DFT results

rhombohedral YRuCo<sub>2</sub>Ga<sub>4</sub>(10-10) surface (space group R-3m) (4.7 Å thick) was studied in PBEsol, where its net magnetic moment μ equals 0.20 μ_B/atom.
A slab model of the (100) surface of NbNi<sub>8</sub> (slab thickness ca. 11 Å, Miller indices {110} in the underlying cubic lattice, Pd substitution at the outermost Ni positions) was studied in LDA (remark: doubtful: the smearing may have much effect on the result), where its net magnetic moment μ equals 0.00 μ_B/atom.